Calculated properties

PBE0-D3(BJ)//ωB97X-D3(BJ) gives the gas-phase dissociative ionization e⁻ + AcOnBu → CH3C(O)OCH2⁺ + nPr + 2 e⁻ (parent molecule: butyl acetate) a thermochemical threshold energy at 0 K of 10.97 eV.

CCSD(T)//ωB97X-D3(BJ) predicts that the gas-phase ion-pair formation e⁻ + GaH(OtBu) → Ga(OtBu)⁺ + H⁻ + e⁻ (remark: not checked against measurements) has a thermochemical threshold energy at 0 K of 9.18 eV.

PBE0-D3(BJ)//ωB97X-D3(BJ) predicts that the gas-phase dissociative electron attachment e⁻ + SnH3(NHMe) → SnH2(NHMe) + H⁻ (remark: not checked against measurements) has a thermochemical threshold energy at 0 K of 2.31 eV.

PBE0-D3(BJ)//ωB97X-D3(BJ) gives the gas-phase ion-pair dissociation e⁻ + GeHCl$_2$ → GeHCl⁺ + Cl⁻ + e⁻ (remark: not checked against measurements) a thermochemical threshold energy at 0 K of 8.45 eV.

r2SCAN-D4//ωB97X-D3(BJ) predicts that the gas-phase dissociative electron attachment e⁻ + SeMe(NCO) → SeMe + NCO⁻ (remark: not checked against measurements) has a thermochemical threshold energy at 0 K of -0.83 eV.

r2SCAN-D4//ωB97X-D3(BJ) gives the gas-phase dissociative electron attachment e⁻ + CF3CH=CHF → CF3⁻ + CHF=CH (parent molecule: (E)-1,3,3,3-tetrafluoropropene) (remark: not checked against measurements) a thermochemical threshold energy at 0 K of 2.92 eV.

ωB97M-V//ωB97X-D3(BJ) gives the dipolar dissociation (DD) channel e⁻ + Sn(SH)$_2$ → [SH]⁻ + [Sn(SH)]⁺ + e⁻ (gas phase) (remark: not checked against measurements) a thermochemical threshold energy at 0 K of 7.82 eV.

ωB97M-V//ωB97X-D3(BJ) gives the gas-phase dissociative ionization e⁻ + BiPh2 → BiPh + Ph⁺ + 2 e⁻ (remark: not checked against measurements) a thermochemical threshold energy at 0 K of 10.35 eV.

PBE0-D3(BJ)//ωB97X-D3(BJ) gives the electron-induced fragmentation of a free Te(SiH$_3$) molecule into a singly charged tellurium cation, neutral SiH$_3$ and 2 outgoing electrons (remark: not checked against measurements) a thermochemical threshold energy at 0 K of 11.68 eV.

B2GP-PLYP-D3(BJ)//ωB97X-D3(BJ) predicts that the gas-phase dissociative ionization e⁻ + GaH3(NCMe) → GaH2(NCMe) + H⁺ + 2 e⁻ (NCMe: acetonitrile) (remark: not checked against measurements) has a thermochemical threshold energy at 0 K of 17.02 eV.

CCSD(T)//ωB97X-D3(BJ) gives the gas-phase dissociative ionization e⁻ + ZrF(NH2) → ZrF + NH2⁺ + 2 e⁻ (remark: not checked against measurements; a ground state's spin is unsure) a thermochemical threshold energy at 0 K of 15.26 eV.

B2GP-PLYP-D3(BJ)//ωB97X-D3(BJ) predicts that the gas-phase ion-pair formation e⁻ + Mo(NtBu)2Me → Mo(NtBu)Me⁻ + NtBu⁺ (rearranged) + e⁻ (remark: not checked against measurements; spin-contaminated) has a thermochemical threshold energy at 0 K of 10.49 eV.

PBE0-D3(BJ)//ωB97X-D3(BJ) predicts that the gas-phase dissociative ionization e⁻ + FeI2(CO)4 → FeI(CO)4 + I⁺ + 2 e⁻ (remark: not checked against measurements; includes a large, rough spin-orbit shift) has a thermochemical threshold energy at 0 K of 11.95 eV.

ωB97M-V//ωB97X-D3(BJ) gives dissociative electron attachment to gas-phase CH$_3$F yielding H⁻ and CH$_2$F (remark: not checked against measurements) a thermochemical threshold energy at 0 K of 3.51 eV.

PBE0-D3(BJ)//ωB97X-D3(BJ) predicts that the gas-phase dissociative electron attachment e⁻ + TiCl3(NHtBu) → TiCl3 + NHtBu⁻ (remark: not checked against measurements) has a thermochemical threshold energy at 0 K of 2.64 eV.

ωB97M-V//ωB97X-D3(BJ) predicts that the gas-phase ion-pair formation e⁻ + BCl(NEtMe) → B(NEtMe)⁺ + Cl⁻ + e⁻ (remark: not checked against measurements) has a thermochemical threshold energy at 0 K of 8.17 eV.

r2SCAN-D4//ωB97X-D3(BJ) gives dissociative electron ionisation of an isolated SnI$_2$ molecule into SnI⁺, atomic iodine and 2 outgoing electrons (remark: not checked against measurements) a thermochemical threshold energy at 0 K of 9.73 eV.

B2GP-PLYP-D3(BJ)//ωB97X-D3(BJ) gives the gas-phase dissociative ionization e⁻ + XeF3 → XeF2 + F⁺ + 2 e⁻ (remark: not checked against measurements) a thermochemical threshold energy at 0 K of 17.35 eV.

CCSD(T)//ωB97X-D3(BJ) gives the gas-phase dissociative electron attachment e⁻ + SiMe(SH) → SiMe⁻ + SH (remark: not checked against measurements) a thermochemical threshold energy at 0 K of 2.93 eV.

B2GP-PLYP-D3(BJ)//ωB97X-D3(BJ) gives the gas-phase reaction e + HfCl$_3$I → HfCl$_3$ + I⁺ + 2e (remark: not checked against measurements; includes a large, rough spin-orbit shift) a thermochemical threshold energy at 0 K of 14.10 eV.

B2GP-PLYP-D3(BJ)//ωB97X-D3(BJ) predicts that the gas-phase dissociative electron attachment e⁻ + InMe2(CH2tBu) → InMe(CH2tBu)⁻ + CH3 (remark: not checked against measurements) has a thermochemical threshold energy at 0 K of 1.31 eV.

r2SCAN-D4//ωB97X-D3(BJ) predicts that the dissociative (e,2e) ionization of gas-phase SiCl(NH$_2$)$_2$ to NH$_2$⁺ and neutral SiCl(NH$_2$) (remark: not checked against measurements) has a thermochemical threshold energy at 0 K of 13.71 eV.

B2GP-PLYP-D3(BJ)//ωB97X-D3(BJ) predicts that the gas-phase dissociative ionization e⁻ + B(OMe)3 → B(OMe)2⁺ + OCH3 + 2 e⁻ (remark: not checked against measurements) has a thermochemical threshold energy at 0 K of 11.65 eV.

PBE0-D3(BJ)//ωB97X-D3(BJ) gives the gas-phase dissociative ionization e⁻ + allyl → CH2CHCH + H⁺ + 2 e⁻ (parent molecule: allyl radical) (remark: not checked against measurements) a thermochemical threshold energy at 0 K of 18.17 eV.